Computed values

Ba$_2$SnIn intermetallic (space group Cm) (-4.5% axial strain in the [100] direction) was studied in HLE17, where its density of states within about 0.2 eV of the Fermi level equals 0.688 states/eV per atom and its mean Fermi velocity equals 3.283 10⁵ m/s.

Ta4TiAl3 (space group Fmmm) (on the lattice of Zr4TiAl3) was studied in optB88-vdW, where its density of states within about 0.2 eV of the Fermi level equals 1.083 states/eV per atom.

Pd3Al (space group I4/mmm) was studied in r²SCAN, where its density of states within about 0.2 eV of the Fermi level equals 0.429 states/eV per atom, its mean Fermi velocity equals 5.788 10⁵ m/s and its energy relative to the Pm-3m structure equals -7.11 meV/atom.

MgLaNi$_2$Ga$_2$ intermetallic (space group P$\bar{3}$m1) (+2.4% (0001) biaxial strain, out-of-plane dimension fixed) was studied in GGA-PBEsol, where its density of states within about 0.2 eV of the Fermi level equals 0.658 states/eV per atom, its energy relative to the unstrained cell equals 13.41 meV/atom and its mean in-plane stress, positive in tension equals 5.159 GPa.

SeTeTi (space group P3m1) was studied in optB88-vdW, where its density of states within about 0.2 eV of the Fermi level equals 0.415 states/eV per atom and its mean Fermi velocity equals 3.002 10⁵ m/s.

NiAgCu$_3$ intermetallic (space group Cm) was studied in r²SCAN, where its density of states within about 0.2 eV of the Fermi level equals 0.419 states/eV per atom.

Within GGA-PBEsol, TiNb$_2$Mn$_3$ intermetallic (space group P4/mmm) (+3.6% uniaxial deformation along [001], cell otherwise fixed) (remark: doubtful: the average over energy may be far from the value at the Fermi level itself, and can even change the other way) is found to have a density of states within about 0.2 eV of the Fermi level of 0.781 states/eV per atom.

Within rev-vdW-DF2, Mn$_3$Co intermetallic (space group P6$_3$/mmc) is found to have a density of states within about 0.2 eV of the Fermi level of 1.144 states/eV per atom.